DFT results

- ZrOTe [P4/nmm, No. 129], 2D form, 2 layers: PBEsol hole effective mass (harmonic mean over directions) 0.303 m₀
- SmMn6Ge6 [P6/mmm, No. 191], Al substitutional on Ge (site 2 of 3), 1 in 18: PBEsol (remark: doubtful) substitution energy E_sub 0.89 eV